## Hf-Rh compound Hf3Rh (space group Pm-3n)
PET-OMat-S (machine-learned potential) results
enthalpy of formation: -0.30 eV/atom

## scandium platinum boride (Sc2Pt6B) (space group Fm-3m)
DFT (r2SCAN) results
enthalpy of formation: -1.02 eV/atom